Simulation summary

the reaction SiH(CH3)3* → Si(CH3)3* + H* on Mo(110) precovered with 2.9 (CH3)3CN per nm² (1.75 nm² cell) was studied in r2SCAN+rVV10//rev-vdW-DF2 (remark: the same calculation in rev-vdW-DF2 missed its lab check on clean surfaces' barriers; any barrier to entering the layer is left out; the saddle is mainly another motion than the bond's breaking), where its energy of the activated complex relative to the reactant in the gas phase equals -0.03 eV.